First-principles data

formula & functional & interface separation energy [J/m2] & d_min (film–substrate) [Å] & interface dipole [eV] \\
\hline
tetragonal PbTiO3(100) grown on monoclinic Al2O3(100) & r²SCAN+rVV10 & 2.03 & 1.94 & -0.647 \\